Calculated properties

formula & space group & theory & in-plane electron effective mass m*ab [mₑ] & electron effective mass along the c axis [mₑ] \\
\hline
K2ScAlO4 & I-4 & r2SCAN & 0.50 & 0.47 \\